Mo6SbTe8 (R-3, no. 148) | PET-OMAD-S (machine-learned potential) (remark: without LO-TO splitting) | highest phonon wavenumber at q = 0 (without LO–TO splitting): 270 1/cm